Calculated properties

formula & space group & theory & computed VBM–CBM gap [eV] \\
\hline
tetragonal ordered Hg$_{0.2}$Zn$_{0.8}$S$_{0.2}$Te$_{0.8}$ & I$\bar{4}$ & HSE06 hybrid DFT & 1.73 \\